We ran r²SCAN on the (0001) surface of Cu2Sn3 (space group P63/mmc) (18.8 Å film) and found that its nearest-neighbor distance averaged over all atoms is 2.634 angstrom, its film thickness measured between the outermost atomic centers is 17.27 angstrom and its minimum distance between any two atoms is 2.506 angstrom.